First-principles data

Within ωB97M-V//ωB97X-D3(BJ), the gas-phase dissociative ionization e⁻ + Ge(OMe) → Ge⁺ + OCH3 + 2 e⁻ (remark: not checked against measurements) is found to have a minimum energy thermochemically required for the reaction at 0 K of 11.28 eV. Within rev-vdW-DF2, Ru(CO) on O-precovered Ru(0001) (11.8 O/nm²) (simulation cell of 1.02 nm² in the surface plane) is found to have a net atoms-in-molecules (AIM) charge of the adsorbate of 0.74 e, a change in work function due to adsorption of -0.28 eV and a highest harmonic wavenumber of the adsorbate of 1979 cm⁻¹. La2Ni2In in P4/mbm (r2SCAN structure) was studied in LAK + Boltzmann transport with a constant mean free path (remark: not checked against measurements), where its three-axis average of the transverse orbital MR at a field-mean free path product of 100 T nm equals 3.2 %, its three-axis average of the transverse orbital MR at a field-mean free path product of 1000 T nm equals 64 %, its longitudinal Lorentz-force magnetoresistance Δρ/ρ_0 (three-axis mean, B × mean free path = 100 T nm) equals 1.7 % and its longitudinal Lorentz-force magnetoresistance Δρ/ρ_0 (three-axis mean, B × mean free path = 1000 T nm) equals 24 %. The band of the symmetric Si-H stretch of SiH2 bonded to Ge and Si (one mode per cell) at the reacting site after the step Si2H6(g) → Si2H5* + H* (at the two atoms of one dimer (bare Si and bare Ge)) on (001) face of silicon (2×1 structure, rest of the surface covered with H) (lateral cell size 2.4 nm²) was studied in r2SCAN+rVV10 (remark: the product may have lower forms), where its average length of the bonds undergoing the stretching vibration equals 1.489 Å and its k_∥ (Cartesian, interatomic, along the bond) equals 16.3 eV/Å².